{"compound": "Cd₃HgS₃Se", "space_group": "R3m", "method": "GGA-PBEsol", "stiffness matrix element C13 [GPa]": 42.09, "stiffness matrix element C33 [GPa]": 91.43, "stiffness matrix element C44 [GPa]": 14.26, "Poisson's ratio (Voigt–Reuss–Hill average)": 0.371, "polycrystalline P-wave velocity [km s⁻¹]": 3.741, "isotropic aggregate V_S [km s⁻¹]": 1.695}
{"compound": "PtZn₃", "space_group": "P6̄m2", "method": "GGA-PBEsol", "stiffness matrix element C13 [GPa]": 100.0, "stiffness matrix element C33 [GPa]": 210.8, "stiffness matrix element C44 [GPa]": 45.41, "Drude ħω_p (rms average over x, y and z) [eV]": 7.002, "unscreened plasma energy in the basal plane [eV]": 6.443, "c-axis Drude plasma frequency [eV]": 8.004}
{"compound": "Al₅P₄As", "space_group": "I4̄m2", "method": "GGA-PBEsol", "stiffness matrix element C13 [GPa]": 63.84, "stiffness matrix element C33 [GPa]": 123.2, "stiffness matrix element C44 [GPa]": 57.71, "Poisson's ratio (Voigt–Reuss–Hill average)": 0.275, "empirically predicted hardness H_V [GPa]": 6.711, "polycrystalline P-wave velocity [km s⁻¹]": 7.353}
{"compound": "Ti₂MoGa", "space_group": "P4/mmm", "method": "GGA-PBEsol", "stiffness matrix element C13 [GPa]": 105.9, "stiffness matrix element C33 [GPa]": 231.8, "stiffness matrix element C44 [GPa]": 54.48, "Poisson's ratio (Voigt–Reuss–Hill average)": 0.323, "polycrystalline P-wave velocity [km s⁻¹]": 5.790, "isotropic aggregate V_S [km s⁻¹]": 2.961}